| crystal | symmetry | case | method | atomic volume [Å3/atom] |
|---|---|---|---|---|
| PdNi | #166 | - | PET-OMat-S (machine-learned potential) | 13.3 |
| Hf5SiN8 | R-3m | at 10 GPa | MACE-MPA-0+D3(BJ) (machine-learned potential) | 11.7 |